Computed values

Compound & Symmetry & System & Theory & Lowest Γ-point phonon frequency excluding acoustic modes (imaginary reported as negative) [cm-1] \\
\hline
Mg₂Sn₂GeO₈ & C2/m & - & MACE-MPA-0 (machine-learned potential) & 116.5 \\
wurtzite SiC & - & -2% biaxial strain parallel to (11-20) & GFN1-xTB (tight binding) & 226.9 \\
hcp Mg & - & +3% biaxial strain parallel to (10-10) & GGA-PBEsol & 112.8 \\
FeSe & - & 2D form, -1.6% in-plane biaxial strain & PET-OMat-S (machine-learned potential) & 136.4 \\